{"formula": "AlH3(NMe3) adsorbed on bare CoSi2(111), ending in a Si-Co-Si trilayer", "case": "adsorbed as the whole molecule, 0.91 per square nanometre", "xc": "r2SCAN+rVV10", "remark": "at best metastable, as a reacted form is lower in r2SCAN+rVV10", "deformation energy of the adsorbate [eV]": 1.50}